Calculated properties

We ran DD-PBE0 on HSE06 geometries on Os_{Al} in 2H-aluminium nitride (charge -2, spin 3/2, about C3v symmetry, nucleus: N with 3 Al at 1.83 Å and 1 Os at 2.21 Å, 2.21 Å from the atom with the most spin, mean of 3 alike) and found that its ¹⁴N isotropic hyperfine coupling constant is 4.61 MHz, its axial part b of the ¹⁴N hyperfine interaction (A∥ = a_iso + 2b) is 0.58 MHz, its e²Qq/h (¹⁴N) is 1.10 MHz and its Voronoi atomic spin population ρ is 0.111 electrons.
When Li on Ga's site next to Sc on Ga's site in wurtzite GaN (P63mc) (charge 0, spin 1, about Cs symmetry, nucleus: N with 2 Ga at 1.89 Å, 1 Li at 1.94 Å and 1 Sc at 2.02 Å, 3.29 Å from the atom with the most spin) is calculated with r2SCAN on HSE06 geometries (remark: in a test radical the isotropic part was over 25% off the all-electron value), the ¹⁴N isotropic hyperfine coupling constant is 5.45 MHz and the axial part b of the ¹⁴N hyperfine interaction (A∥ = a_iso + 2b) is 2.89 MHz.
We ran r2SCAN on HSE06 geometries on Nb on Si's site in beta-Si3N4 (P63/m) (charge 0, spin 1/2, about Cs symmetry, nucleus: N with 2 Si at 1.71 Å and 1 Nb at 2.02 Å, 2.02 Å from the atom with the most spin) (remark: in a test radical the isotropic part was over 25% off the all-electron value) and found that its ¹⁴N isotropic hyperfine coupling constant is 1.22 MHz and its axial part b of the ¹⁴N hyperfine interaction (A∥ = a_iso + 2b) is 2.60 MHz.
We ran HSE06 on the (C_{N} + B_{N}) complex in h-boron nitride (P63/mmc, hexagonal) (at the measured lattice, charge 0, spin 1/2, about C1 symmetry, nucleus: N with 3 B at 1.47 to 1.48 Å, 2.76 Å from the atom with the most spin) and found that its ¹⁴N isotropic hyperfine coupling constant is 2.12 MHz, its axial part b of the ¹⁴N hyperfine interaction (A∥ = a_iso + 2b) is 1.10 MHz, its Voronoi atomic spin population ρ is 0.018 electrons, its local s-channel spin population (PAW-sphere projection) is 0.001 electrons and its p-orbital spin population in the atom's PAW sphere is 0.011 electrons.